Crystal  Symmetry  System  Theory  Remark  Result
otherwise Cl-passivated Ge(001)-2×1 surface  -  reaction GeH4(g) → GeH3* + H* (dissociative adsorption) at the two atoms of one dimer (bare Ge and bare Ge), 2.56 nm² supercell  HSE06-D3(BJ)//r2SCAN+rVV10  r2SCAN+rVV10 missed its lab check on barriers; other bonds change too; the product isn't quite the equation's  reverse barrier 0.54 eV
O-site F in amorphous In-Ga mixed oxide ([In]:[Ga] = 2:1)  -  mean across 4 sites, local environment of the replaced O: 2 × In + 1 × Ga  hybrid DFT (HSE06)  a learned potential made the glass; not checked against measurements; the sites that gave a value needn't be typical  reaction energy of filling the O vacancy (negative if favourable) (from ½F2, charge 0 when empty and +1 when filled, Fermi level at the conduction band minimum) -4.64 eV
clean TiN(100) surface  -  surface Ti atom (bonded to 5 N, and to S of the adsorbate; 0.1 Å below the adsorbate-free surface's top heavy atom) beside intact adsorbed H2S, at a coverage of 0.86/nm²  RPBE ΔSCF on r2SCAN+rVV10 geometries  its lab check passed, but had no case like this; its calibration, in a metal, may not carry over  core-level Ti 2p3/2 binding energy (from the Fermi level, calibrated to one measured line) 454.80 eV
ZnInGaO₄  R3m  Ba incorporated on the Zn sublattice (Ba(Zn))  DFT (r2SCAN)  -  unpaired electrons (charge +1) 1; unpaired electrons (charge 0) 0.0
HCl on Si-terminated tetragonal MoSi₂(112) with 3.2 preadsorbed Cl atoms per nm²  -  supercell area of 1.24 nm²  r2SCAN+rVV10//rev-vdW-DF2  the same calculation in rev-vdW-DF2 missed its lab check on clean surfaces  adsorption energy (negative if bound) -0.36 eV; change in adsorption energy from the clean surface (positive if weaker) -0.07 eV
AlAs  -  Cu in an interstitial position (Cuᵢ), defect charge +1, concentration 1e20 cm⁻³, carrier-phonon scattering not included  r2SCAN + T-matrix and Boltzmann transport  this method missed its lab check on dopants that give free carriers; the defect's scattering is probably a little low  lattice thermal conductivity at 300 K (free paths limited by boundaries to 20 nm) 6.78 W/(m K); lattice thermal conductivity at 300 K (free paths limited by boundaries to 100 nm) 13.5 W/(m K); lattice thermal conductivity at 300 K (free paths limited by boundaries to 1000 nm) 22.3 W/(m K)
CaF2(111)  -  reaction Ca(CH3COO)* + F* → Ca vacancy + CaF(CH3COO)(g) at a top Ca atom (originally bonded to 7 F), 1.52 nm² cell  HSE06-D3(BJ)//r2SCAN+rVV10  not checked against measurements  desorption energy of the etch product 5.97 eV
initially bare MgO(100), after replacing 8.5 O per nm² by 2 F each  -  1.41 nm² supercell  r2SCAN+rVV10  a rebuilt layer, which a real surface needn't reach  mean Bader charge (added F bonded to 4 Mg) -0.93 e; mean F-Mg bond length (added F bonded to 4 Mg) 2.076 Å